Ruddlesden-Popper SrLa2Al2O7 / hybrid DFT (HSE06) / formation enthalpy: -3.33 eV/atom
CuCr4VS8 (F-43m) / DFT (r2SCAN) / maximum local magnetic moment: 2.80 μB / magnetization: 0.66 T / energy gain of the FM state over the most stable alternative spin configuration: 25.7 meV per magnetic atom
K4FeTe3 (Cmc2_1) / DFT (r2SCAN) / theoretical density: 3.41 g/cm^3 / decomposition energy (negative if stable): 86 meV per atom / atomization energy per atom: 2.77 eV/atom
rock-salt LiBr / hybrid DFT (HSE06) / calculated electronic band gap: 6.31 eV [measured: band gap = 7.6 eV (NaCl structure)]
ErFe3N4 (P4/mmm) / DFT (r2SCAN) (remark: 4f moments left out) / net magnetization: 0.00 μB per atom
Ti3VN4 (Pm-3m) / r²SCAN-L / maximum local magnetic moment: 1.43 μB / magnetization: 0.00 T / Fermi-level spin polarization magnitude: 0.00 %
LaTi6O12 (C2/m) / hybrid DFT (HSE06) / theoretical density: 4.68 g/cm^3 / decomposition energy (negative if stable): 71 meV per atom
AuGeP (R3m) / hybrid DFT (HSE06) / calculated electronic band gap: 1.21 eV
Co4Ge5 (Pnma) / DFT (r2SCAN) / formation enthalpy: 0.03 eV/atom
Fe4SnSe3S2 (C2/c) / r²SCAN+rVV10 / maximum local magnetic moment: 3.11 μB / magnetization: 0.00 T / energy gain of the FM state over the most stable alternative spin configuration: -224 meV per magnetic atom
TaWO4 (100) (I4_1md) / DFT (r2SCAN) / surface energy γ: 1.51 J/m2
FeScRuO5 (Pmc21) / r²SCAN+U / calculated minimum direct energy gap: 0.19 eV